Q: What does DFT-HSE06 give for Si on N's site next to Si on N's site in beta-Si3N4 (space group P63/m) (charge -1, spin 1/2, on the N site with 3 Si at a mean 1.73 Å and the N site with 3 Si at a mean 1.73 Å, about C1 symmetry) (remark: this charge is never the stable one)?
A: The net spin on all the N atoms is 0.39 electrons and the net spin on all the Si atoms is 0.61 electrons.

Task: estimate the DFT-HSE06 result for N_O-N_O in zircon (O4SiZr) (+1 charge state, S = 1/2, symmetry close to C1) (remark: a lower, rearranged state exists).
Answer: net spin on all the N atoms 0.84 electrons, net spin on all the O atoms 0.09 electrons, net spin on all the Si atoms 0.04 electrons and net spin on all the Zr atoms 0.04 electrons